Q³ α-cristobalite SiO₂(101) surface (4.9 SiOH nm⁻²), band of the O-H stretch of OH bonded to Zr (one mode per cell) at the reacting site after the step Zr-O-H* + HfCl4 → Zr-O-HfCl3* + HCl (earlier: ZrCl4 binds at O-H and loses Cl as HCl, then H2O replaces the grafted group's Cl with OH, releasing HCl (three times)), simulation cell of 1.6 nm² by PBEsol (remark: not checked against measurements; the product may have lower forms; rough, from few k-points) -> infrared intensity per cell, sum of the two in-plane polarizations 170 km/mol
pristine Ru(0001), band of the N-C stretch of CH2 bonded to N and Ru (mixed with the N-C stretch of CH3 bonded to N; one mode per cell) at the reacting site after the step NMe2* → MeN=CH2* + H* (earlier: NMe2 is adsorbed alone), simulation cell of 1.0 nm² by rev-vdW-DF2 (remark: not checked against measurements; the product may have lower forms) -> per-cell infrared absorption intensity for light polarized normal to the surface 1.3 km/mol
otherwise H-terminated Si₀.₅Ge₀.₅(001)-(2×1), band of the symmetric Ge-H stretch of GeH3 bonded to Si (2 modes per cell) at the reacting site after the step Ge2H6(g) → GeH3* + GeH3* (at the two atoms of one dimer (bare Si and bare Si)), simulation cell of 2.5 nm² by PBEsol (remark: not checked against measurements; the product may have lower forms; rough, from few k-points) -> infrared intensity per cell, sum of the two in-plane polarizations 110 km/mol
NH₂/NH-terminated β-Si₃N₄(0001) (6.0 NH₂ nm⁻², 6.0 NH nm⁻²), band of the antisymmetric C-H stretch of CH3 bonded to O (4 modes per cell) at the reacting site after the step N-H* + SiPh(OMe)3 → N-SiPh(OMe)2* + MeOH, simulation cell of 1.5 nm² by PBEsol (remark: not checked against measurements; the product may have lower forms; rough, from few k-points) -> infrared intensity per cell, sum of the two in-plane polarizations 95 km/mol